Calculated properties

Sb substituting for Si at the coincidence interface of C54 TiSi2(001) with Ti-terminated TiN(111) (one solute atom per 1.38 nm², matched at 7:19 surface cells, rotated by 4.2°, TiN strained by -3.1% and -3.6%, with a the shortest axis and c the longest) was studied in GGA-PBEsol (remark: not checked against measurements; an idealized interface, with no sites tried inside the TiN; the host has moments that may be an artifact; the interface was relaxed in a higher electronic state), where its segregation energy from a substitutional site in bulk TiSi2 (negative if bound) (most stable site) equals -0.52 eV. the reaction Ni(CH3CH(CH2)CH3)Cl* + H* → NiCl* + CH3CH(CH3)CH3* on Al-terminated Ni2Al3(10-11) was studied in harmonic transition-state theory on r2SCAN+rVV10//rev-vdW-DF2 (remark: the same calculation in rev-vdW-DF2 missed its lab check on barriers; the path may rise further; only an estimate, as no saddle converged), where its log10 of the forward rate constant in s⁻¹ (200 °C, per site at unit coverages) equals 1.5, its log10 of the forward rate constant in s⁻¹ (300 °C, per site at unit coverages) equals 3.5, its log10 of the forward rate constant in s⁻¹ (400 °C, per site at unit coverages) equals 4.9 and its log10 of the backward rate constant in s⁻¹ (300 °C, per site at unit coverages) equals 5.4. gaseous SO2Br2 (name: dibromodioxosulfur) was studied in binary-encounter-Bethe (BEB) theory on Hartree-Fock orbitals with an ωB97M-V threshold (remark: this method missed its lab check), where its peak total electron-impact ionization cross section equals 11.5 Å². Ge on Al's site next to Hf on Al's site in α-Al2O3 [R-3c] (in its lowest form at each charge) was studied in DD-r2SCAN (remark: the supercell may bias an open shell's anisotropy; not checked against measurements), where its slope of the formation energy with tensile biaxial strain in the (001) plane (charge -1, Fermi level at the valence band top) equals -913 meV/% and its slope of the formation energy with tensile strain under uniaxial stress along [100] (charge -1, Fermi level at the valence band top) equals -322 meV/%. Within r2SCAN+rVV10, the reaction As-As + HF → As-F + H-As of one molecule with one As-As bond in amorphous As2Se3 (at one 2.55 Å bond picked for a low transition state, with the attacked As bonded to 2 Se and 1 As, and the leaving As to 2 Se and 1 As at angles of 101° and 103° to the bond) (remark: a learned potential made the glass; other bonds change too; the highest of 3 saddles) is found to have a zero-point correction to the transition-state energy (relative to the free gas and the empty glass) of -0.04 eV. The V_O-Ga_Mg complex in MgO (magnesium oxide) [Fm-3m] (in its lowest form at each charge) was studied in HSE (remark: the supercell may bias an open shell's anisotropy; not checked against measurements), where its transition level above the valence band top at a hydrostatic volume change of -1.5% (0/-1) equals 5.976 eV, its transition level above the valence band top at a hydrostatic volume change of +1.5% (0/-1) equals 5.744 eV, its transition level above the valence band top at -2% biaxial strain in the (001) plane in the most favourable orientation (0/-1) equals 6.030 eV, its transition level above the valence band top at +2% biaxial strain in the (001) plane in the most favourable orientation (0/-1) equals 5.643 eV, its transition level above the valence band top at -1% strain under uniaxial stress along [110] in the most favourable orientation (0/-1) equals 5.878 eV and its transition level above the valence band top at +1% strain under uniaxial stress along [110] in the most favourable orientation (0/-1) equals 5.765 eV. Within ωB97X-D3(BJ), the gas-phase ligand exchange Co(acac)2 + AlH(CH3)2 → CoH(acac) + Al(acac)(CH3)2 (acac: acetylacetonate) is found to have a transition-state entropy at 298 K and 1 bar (relative to the separated reactants, quartet path, step 1 of 2) of -185.4 J/(mol K) and a zero-point contribution to the transition-state enthalpy (relative to the separated reactants, quartet path, step 1 of 2) of 6.9 kJ/mol. a near-interface Si DB (three Si back bonds) with extra Cl in HfSiO4/Si(001) (0.6 Å into the Si from interface 2, the lower (001) face of Si against HfSiO4) was studied in HISS (remark: one site in one model; the site was built around H, so may be tight; a lower structure may be missing; not checked against measurements), where its binding energy (positive if bound) relative to a free Cl atom (charge 0 before and after) equals 3.85 eV, its binding energy (positive if bound) relative to a free Cl atom (Fermi level at the VBM of Si) equals 3.65 eV, its binding energy (positive if bound) relative to a free Cl atom (Fermi level at mid-gap of Si) equals 3.85 eV and its binding energy (positive if bound) relative to a free Cl atom (Fermi level at the CBM of Si) equals 3.65 eV. initially bare (110)-oriented rutile GeO2 after replacement of 1.9 × 10¹⁴ O atoms/cm² with 2 Cl per atom removed (1.07 nm² cell) was studied in r2SCAN+rVV10 (remark: sensitive to the slab's thickness), where its mean Bader charge before the modification (surface Ge bonded to 1 Cl of the added atoms) equals 2.54 e, its mean Bader charge after the modification (surface Ge bonded to 1 Cl of the added atoms) equals 2.48 e, its mean length of the intact back bonds to O before the modification (surface Ge bonded to 1 Cl of the added atoms) equals 1.907 Å and its mean length of the intact back bonds to O after the modification (surface Ge bonded to 1 Cl of the added atoms) equals 1.908 Å. a regular Si-O bond in the near-interface region of SiO2 on the (001) surface of Si0.5Ge0.5 strained to Si (0.8 Å into the amorphous SiO2 from interface 1, total charge 0, reaction: Si-O + H2 → Si-H + H-O) was studied in r2SCAN+rVV10 + transition-state theory with a kT/h prefactor (remark: one path at one site in one model; not checked against measurements), where its log10 of the zero-point-corrected forward rate per second (at 125 °C) equals -27.4, its log10 of the zero-point-corrected forward rate per second (at 400 °C) equals -10.7, its log10 of the zero-point-corrected reverse rate per second (at 125 °C) equals 5.4 and its log10 of the zero-point-corrected reverse rate per second (at 400 °C) equals 8.7. An O atom (bonded to 2 In and 2 Zn at 2.00 to 2.37 Å) in amorphous multicomponent oxide with In, Ga and Zn cations in a mole ratio of 1:1:4 (defect-free, quenched sample 6) was studied in LAK on r2SCAN geometries (remark: such values missed their lab check; a learned potential made the glass), where its quadrupole coupling C_Q of ¹⁷O equals 2.62 MHz. The reaction Si-O + CH3OH → Si-OCH3 + H-O of one molecule with one Si-O bond in Si32P4O74 model of phosphosilicate glass with one phosphorus atom per eight silicon atoms (at one 1.63 Å bond picked for a low transition state and for a low product, with the attacked Si bonded to 4 O, and the leaving O to 2 Si at an angle of 126° to the bond) was studied in r2SCAN on r2SCAN+rVV10 geometries (remark: the same calculation in r2SCAN+rVV10 missed its lab check on reaction energies; the glass is a bond-switching model), where its reaction energy (from the free gas and the empty glass, negative if favourable) equals -0.32 eV. Within LAK on r2SCAN geometries, a Zn atom (bonded to 4 O; 3.75 Å from the defect) at an O vacancy (charge +2; the missing O was bonded to 4 Zn; nearest metals Zn at 2.2 Å, Zn at 2.2 Å, Zn at 2.3 Å, Zn at 2.6 Å and In at 2.9 Å) in amorphous In-Zn oxide (In:Zn = 1:5) (remark: such values missed their lab check; a learned potential made the glass) is found to have a quadrupole coupling C_Q of ⁶⁷Zn of 19.0 MHz. Ca on Y's site next to N on O's site in cubic Y2O3 [Ia-3] (charge +2, C1 symmetry, atom: the defect's N, with 1 O, 1 Ca and 2 Y as neighbours) was studied in r²SCAN, where its single-atom (Einstein) wavenumber (stiffest axis, with all other atoms held) equals 1038 cm-1, its single-atom (Einstein) wavenumber (middle axis, with all other atoms held) equals 313 cm-1 and its single-atom (Einstein) wavenumber (softest axis, with all other atoms held) equals 195 cm-1. the Si(SiH3)F2-SiH3 + HO2⁻ reaction in water (Si–Si bond oxidation, silicon cluster model) (1 further explicit water, etchant at 1 mol/L, multistep oxidation) was studied in ωB97M-V/SMD//B3LYP-D4 (remark: this method missed its lab check; with so few waters the barrier may be far off), where its Gibbs energy barrier at 25 °C (largest rise from the reactants or any minimum reached first) equals 27.3 kJ/mol and its log10 of the Eyring rate per bond in s⁻¹ (25 °C, 1 mol/L of etchant) equals 8.0. The V_Ga-Te_As complex in zincblende GaAs (charge -1, spin 1/2, about Cs symmetry, nucleus: Ga with 4 As at 2.45 to 2.48 Å, 2.45 Å from the atom with the most spin, mean of 2 alike) was studied in r2SCAN on HSE06 geometries (remark: sensitive to the k-mesh; the isotropic part lacks core polarization; in a test radical the isotropic part was over 25% off the all-electron value), where its isotropic ⁶⁹Ga hyperfine coupling a equals -26.6 MHz and its axial ⁶⁹Ga hyperfine coupling b (A∥ = a + 2b) equals 5.33 MHz. Within transition-state theory on r2SCAN+rVV10, the reaction Si-CH3 + CH3OH → Si-OCH3 + CH4 of one molecule with one Si-CH3 bond in hydrogenated amorphous silicon carbide (SiC:H) with 42% H (modelled as Si40C44H60) (at one 1.89 Å bond picked for a low product, with the attacked Si bonded to 4 C, and the leaving C to 3 H and 1 Si at angles of 104°, 109° and 122° to the bond) (remark: not checked against measurements; the glass is a bond-switching model; no tunnelling or back reaction) is found to have a log10 of the prefactor in s⁻¹ (including the zero-point term, 25 °C) of 13.7, a log10 of the rate constant in s⁻¹ (once the molecule is beside the bond, 400 °C) of -6.5, a log10 of the rate per bond in s⁻¹ (in equilibrium with the gas at 1 bar, 400 °C) of -13.5, a log10 of the prefactor in s⁻¹ (including the zero-point term, 400 °C) of 12.7, a log10 of the rate constant in s⁻¹ (once the molecule is beside the bond, 900 °C) of 1.3 and a log10 of the rate per bond in s⁻¹ (in equilibrium with the gas at 1 bar, 900 °C) of -6.1. Within optB88-vdW//rev-vdW-DF2, the reaction TiCpCl3* → Ti(cyclo[CCHCHCHCH])Cl3* + H* on Si-terminated C54-TiSi2(111) precovered with 8.8 Si per nm² (1.36 nm² cell) (remark: the same calculation in rev-vdW-DF2 missed its lab check on clean surfaces' barriers; the barrier may be far too high, as the top wasn't joined to the reactant; no saddle, as the path falls straight to the products) is found to have an energy of the proposed path's top above the adsorbed reactant of 1.11 eV and an energy of the proposed path's top relative to the gas-phase reactant of 0.38 eV. Within r2SCAN+rVV10, the band of the antisymmetric Hf-N stretch of N bonded to two C and Hf (mixed with the rock of CH3 bonded to C; 2 modes per cell) at the reacting site after the step Hf(NEtMe)4 → Hf(NEtMe)3* + NEtMe* on α-quartz SiO2(0001), bare and siloxane-reconstructed (1.4 nm² cell) (remark: the product may have lower forms) is found to have a mean length of the stretching bonds of 2.044 Å, a Cartesian force constant between the bond's two atoms (along the bond) of 17.6 eV/Å² and a share of the named motion in the band of 31 %. the Ir(100)-mediated conversion of Ir(acac)(CO)* to Ir(CO)* and acac* (acac: acetylacetonate) was studied in r2SCAN+rVV10//rev-vdW-DF2 (remark: the same calculation in rev-vdW-DF2 missed its lab check; the saddle is mainly another motion than the bond's breaking), where its activation barrier from the adsorbed reactant equals 0.74 eV. Within RPBE ΔSCF on r2SCAN+rVV10 geometries, an Al atom (in C4H10AlO; bonded to O and C, and to 2 W of the surface) of the adsorbed product of the step AlMe2(OiPr) → AlMe(OiPr)* + Me* on clean W(110) surface (coverage 0.88 per nm²) (remark: its lab check passed, but had no case like this; its calibration, in a metal, may not carry over; the product may have lower forms) is found to have a core-level Al 2p3/2 binding energy (from the Fermi level, calibrated to one measured line) of 72.73 eV. An O atom (bonded to 3 Ga; 2.92 Å from the defect) (the lower in coupling of 2 such) at an O vacancy holding two H (charge +2; as one H on metal and a hydroxyl; the missing O was bonded to 3 Ga; nearest metals Ga at 1.8 Å, Ga at 1.9 Å, Ga at 2.3 Å, Ga at 3.0 Å and Ga at 3.7 Å) in amorphous Ga2O3 was studied in HSE06 on r2SCAN geometries (remark: such values missed their lab check; a learned potential made the glass), where its quadrupole coupling C_Q of ¹⁷O equals 5.86 MHz. interstitial O near the interface of amorphous HfO2 on amorphous InGa3Zn2O8 (1.0 Å into the amorphous InGa3Zn2O8 from interface 2, bonded to 1 Hf + 1 In + 2 O at charge +2, bonded to 2 Hf + 1 In at charge -2) was studied in HSE (remark: one site in one model; shallow levels aren't counted; the defect moves or rebonds away from this site), where its stable charge with the Fermi level at the VBM of amorphous InGa3Zn2O8 equals 2 e and its stable charge with the Fermi level at the CBM of amorphous InGa3Zn2O8 equals -2 e. Within r²SCAN, the H_i-Si_In complex in zincblende InP (charge 0, C3v symmetry, atom: the defect's Si, with 1 H and 3 P as neighbours) is found to have an on-site force constant (stiffest axis, with all other atoms held) of 13.7 eV/Å², an on-site force constant (middle axis, with all other atoms held) of 13.6 eV/Å² and an on-site force constant (softest axis, with all other atoms held) of 13.6 eV/Å².